* tetragonal HfTa3Cr8 in P-4m2: r2SCAN-L volume per atom 13.8 Å^3/atom
* tetragonal SrCa2AuN in P4/mmm: hybrid DFT (HSE06) (remark: doubtful: it includes the strain energy of another functional's geometry) formation enthalpy -0.63 eV/atom
* Rh3Sn in I4/mmm: hybrid DFT (HSE06) density of states within about 0.2 eV of the Fermi energy 0.780 states/eV per atom, average vF 3.371 10⁵ m/s
* LaCuAl2Ga in I4mm, -3% biaxial strain in the (001) plane: MACE-MPA-0 (machine-learned potential) strain energy Es 13.72 meV atom⁻¹, avg. in-plane stress (+ = tension) -3.852 GPa
* tetragonal CoAl4 in I4/mmm, +2.25% shear strain between [110] and [001]: rSCAN computed band gap Eg 0.00 eV
* rhombohedral ordered Sn0.6Si0.4 in R-3m: PET-OMat-S (machine-learned potential) formation enthalpy 0.13 eV/atom
* orthorhombic Sr2AlAu in Amm2: DFT (r2SCAN) bulk resistivity at room temperature 35.4 μΩ cm
* orthorhombic HfZr2TiO8 in Cmm2: PET-OMAD-S (machine-learned potential) compression modulus 209 GPa
* rhombohedral RbBiS2 in R3m: PET-OMat-S+D3(BJ) (machine-learned potential) formation enthalpy -0.89 eV/atom
* cubic CrAl in Pm-3m: DFT (r2SCAN) (remark: not the ground state) density of states within about 0.2 eV of the Fermi energy 0.329 states/eV per atom, average vF 4.525 10⁵ m/s, degree of spin polarisation around EF -55.55 %, highest spin moment of any atom 2.807 μ_B
* monoclinic K2Al2Se3Te in C2: DFT-PBEsol formation enthalpy -0.99 eV/atom
* rhombohedral Lu3InS6 in R3: DFT-PBEsol me* 0.72 m_0